Crystal; Space group; System; Functional; Remark; Result
20 um 3C-AlGa3N4 with 2E15/cm3 doping; -; -; Quantum ESPRESSO (PBE); -; "VBR 2540 V; peak field Epk at the breakdown voltage 1.67 MV/cm; log₁₀ tunnelling current density at breakdown -8.75 A/cm²; electric field F at αe = 10⁴ cm⁻¹ 2.53 MV/cm"
dysprosium nickel silicide (Dy6Ni16Si7); Fm-3m; compare: mixture; LDA; 4f levels left out; "V0 (LDA) 13.08 Å3/atom; E_f (LDA) -0.756 eV per atom"
Ge in Si(001) under +2% strain exposed to H at Δμ_H = −0.115 eV; -; -; r2SCAN; -; "surface formation energy 0.404 J/m²; clearing chemical potential -1.07 eV; distance to the nearest phase boundary 0.077 eV"
SnO2 (stannic oxide); P-31m; -; r2SCAN+rVV10; -; net spin moment 0.0 μB per atom
Ga3InAs4 with +1% applied strain; -; -; PBEsol; -; excess energy over the binary phases 17.3 meV/atom
[OV]⁰ point defect in the 3C polytype of SiC at (+1.5, +1.5, 0) percent strain; -; -; r2SCAN with broken-symmetry determinants; -; ΔEST (singlet minus triplet) 0.18 eV
B-segregated Σ5(210) GB in W; -; -; our DFT code (PBE); -; "work of separation 5.49 J/m²; embrittling energy -1.03 eV per solute; segregation energy of the least strongly bound solute atom -4.37 eV; expansion normal to the grain boundary 0.480 Å"
ZnTe, doped with 10^16.8 cm⁻³ P, grown at 750 °C with anion share 0.15 and 10^0 bar of hydrogen, annealed at 400 °C; -; -; VASP (PBEsol with hybrid band edges); -; "common logarithm of the number of holes per cubic centimeter 16.78; log10 of the compensating charge concentration in cm⁻³ 13.68; supersaturation of the dopant -0.833 eV"
cesium platinum gallium phosphide (Cs2Pt5GaP2); P4/mmm; -; r2SCAN+rVV10; -; cell volume per atom 25 Å3/atom
In2O3: In2O3 with 2 Sn added and 3 In removed, in charge state −1, structure 9ad3a2; -; -; our DFT code (PBEsol); -; E − E_initial 2.01 eV
cesium lanthanum sulfide (CsLaS2); R-3m; -; r2SCAN+rVV10; -; cell volume per atom 32 Å3/atom
Ga displaced from its lattice site in Si at +1.5% strain; -; -; VASP (LDA); -; "atomic displacement threshold energy (Ed) 7.92 eV; Frenkel-pair formation energy EFP 5.25 eV; activation energy for return 0.662 eV; defect-pair relaxation volume V_rel -10.0 Å3"